DFT (PBE) run on GaS, sheet, +1.2% biaxial strain in its plane finished: conduction band minimum below the vacuum level = 4.18 eV
DFT-LDA run on ScTeCl, sheet, +1.2% uniaxial strain in its plane, at right angles to a shortest lattice vector finished: conduction band minimum below the vacuum level = 5.12 eV